Calculated properties

According to r2SCAN meta-GGA, a V_Ga (q = 0) center (12-fold site) in BaNi4Ga6 (P-6m2, #187) (33-atom cell) has a density of states within about 0.4 eV of the Fermi level of 0.458 states/eV per atom.
At the PET-OMAD-S (machine-learned potential) level, Sc8AlInSe2S4 (C2/m) shows a bulk modulus of 83 GPa.
At the SevenNet-0 (machine-learned potential) level, Ti3IrO (Cmcm) (remark: doubtful: it relaxed to a cell whose proportions differ from the given one's by over 8%) shows a shear modulus (Hill average) of 72.87 GPa, a Young's modulus (Hill average) of 193.4 GPa, a Poisson's ratio (Hill average) of 0.327, a longitudinal speed of sound in a polycrystal of 5.769 km/s, a transverse speed of sound in a polycrystal of 2.923 km/s and an elastic Debye temperature of 407.7 K.
At the BEEF-vdW level, SrZrPdTe3(010) (P2_1/m, #11) (6.2 Å film) (remark: doubtful: it includes the strain energy of another functional's geometry) shows a surface energy of 0.66 J/m2.
According to HSE06 hybrid DFT, a Cr_Pt center in L10 PtMn (1 in 16) has a density of states within about 0.4 eV of the Fermi level of 0.282 states/eV per atom, a spin polarisation near the Fermi level of 3.32 %, a net spin moment of the cell of 4.383 μB and a largest spin moment on one atom of 4.259 μB.
At the r2SCAN+rVV10 level, a V_Ni (q = 0) center (next to 6 Cu, 2 Ni and 4 Sn) in Ni3Cu3Sn2 (Pmmm, #47) (32-atom cell, from the pure elements) shows a formation energy of 0.56 eV.
According to r2SCAN meta-GGA, MgLaCu(10-10) (P-62m, #189) (13.2 Å film) has a work function of 2.83 eV.
According to r2SCAN meta-GGA, an In_Ga center in La5Ga2 (C2/c, #15) (1 in 8) has a substitution energy of -0.01 eV.